First-principles data

Within r²SCAN, an O atom (bonded to 3 Ga; 2.91 Å from the defect) at an O vacancy (charge +2; the missing O was bonded to 3 In; nearest metals In at 1.9 Å, In at 2.3 Å, In at 2.3 Å, Ga at 3.0 Å and Ga at 3.5 Å) in a-InGaZnO₄ cooled at a rate of 3 × 10¹² K/s (remark: such values missed their lab check; a learned potential made the glass) is found to have a quadrupole coupling C_Q of ¹⁷O of 5.12 MHz and a field-gradient asymmetry η of 0.59.